First-principles data

A Ga atom (bonded to 4 O at 1.79 to 1.85 Å) in a-InGaZnO₄ at a low density of 5.53 g/cm³ (defect-free quenched configuration #1) was studied in LAK on r2SCAN geometries (remark: such values missed their lab check; a learned potential made the glass), where its ⁷¹Ga quadrupolar coupling constant C_Q equals -10.6 MHz. Within r2SCAN meta-GGA, a Ga atom (bonded to 4 O at 1.84 to 1.94 Å) in Ga-Zn-O in the amorphous phase (Ga:Zn at. ratio 5:1) (defect-free quenched configuration #2) (remark: such values missed their lab check; a learned potential made the glass) is found to have a ⁷¹Ga quadrupolar coupling constant C_Q of 18.5 MHz and an EFG tensor asymmetry of 0.32. A Ga atom (bonded to 5 O; 2.62 Å from the defect) at an O vacancy holding two H (charge +2; as one H on metal and a hydroxyl; the missing O was bonded to 2 Ga and 1 Zn; nearest metals Ga at 1.8 Å, Ga at 1.9 Å, Zn at 2.1 Å, Ga at 2.5 Å and Ga at 3.7 Å) in a-In–Ga–Zn–O with cation ratio In:Ga:Zn = 2:1:1 was studied in r2SCAN meta-GGA (remark: such values missed their lab check; a learned potential made the glass), where its ⁷¹Ga quadrupolar coupling constant C_Q equals 6.5 MHz and its EFG tensor asymmetry equals 0.37. A Ga atom (bonded to 4 O; 2.84 Å from the defect) at an O vacancy holding two H (charge +2; as one H on metal and a hydroxyl; the missing O was bonded to 4 Ga; nearest metals Ga at 1.8 Å, Ga at 2.1 Å, Ga at 2.2 Å, Ga at 2.4 Å and Ga at 3.3 Å) in Ga₂O₃ with an amorphous structure was studied in r2SCAN meta-GGA (remark: such values missed their lab check; a learned potential made the glass), where its ⁷¹Ga quadrupolar coupling constant C_Q equals -18.3 MHz and its EFG tensor asymmetry equals 0.65. Within HSE06 on r2SCAN geometries, a Ga atom (bonded to 4 O; 3.35 Å from the defect) at interstitial H (charge -1; as H on metal; nearest metals Zn at 1.6 Å, Zn at 1.7 Å, Ga at 2.8 Å, Zn at 3.3 Å and Ga at 3.3 Å) in a-In–Ga–Zn–O with cation ratio In:Ga:Zn = 2:1:2 (remark: such values missed their lab check; a learned potential made the glass; usually not the lowest form at this charge; the sign means little, as η is near 1) is found to have a ⁷¹Ga quadrupolar coupling constant C_Q of -12.6 MHz. A Ga atom (bonded to 4 O at 1.82 to 1.85 Å) in a-In–Ga–Zn–O with cation ratio In:Ga:Zn = 1:4:1 (defect-free quenched configuration #1) was studied in r2SCAN meta-GGA (remark: such values missed their lab check; a learned potential made the glass), where its ⁷¹Ga quadrupolar coupling constant C_Q equals 19.6 MHz and its EFG tensor asymmetry equals 0.04. A Ga atom (with a share of the trapped electrons; neighbours O at 1.86, 1.89 and 1.94 Å; nearest metal In at 2.71 Å; 1.7 Å from the defect) at an O vacancy (charge 0; the missing O was bonded to 3 In and 1 Ga; nearest metals In at 1.7 Å, Ga at 1.7 Å, In at 2.6 Å, In at 2.8 Å and In at 3.5 Å) in a-In–Ga–Zn–O with cation ratio In:Ga:Zn = 3:1:1 was studied in HSE06 on r2SCAN geometries (remark: such values missed their lab check; a learned potential made the glass), where its ⁷¹Ga quadrupolar coupling constant C_Q equals 15.7 MHz and its EFG tensor asymmetry equals 0.58. Within HSE06 on r2SCAN geometries, a Ga atom (bonded to 5 O; 3.70 Å from the defect) at interstitial H (charge -1; as a hydroxyl; nearest metals In at 2.6 Å, In at 2.7 Å, In at 2.7 Å, In at 2.8 Å and In at 2.9 Å) in a-In–Ga–Zn–O with cation ratio In:Ga:Zn = 10:1:1 (remark: such values missed their lab check; a learned potential made the glass; it may ionize in a larger cell; metals trap two of the electrons, and in HSE06 such forms are almost never as stable as charge +1) is found to have a ⁷¹Ga quadrupolar coupling constant C_Q of 15.5 MHz. Within HSE06 on r2SCAN geometries, a Ga atom (bonded to 4 O; 3.80 Å from the defect) at an O vacancy (charge +2; the missing O was bonded to 1 Ga and 3 Zn; nearest metals Zn at 2.0 Å, Zn at 2.5 Å, Zn at 2.7 Å, Ga at 2.8 Å and Ga at 3.1 Å) in amorphous In-Ga-Zn oxide (In:Ga:Zn = 1:3:6) (remark: such values missed their lab check; a learned potential made the glass; includes a lasting rearrangement of the glass) is found to have a ⁷¹Ga quadrupolar coupling constant C_Q of -15.9 MHz.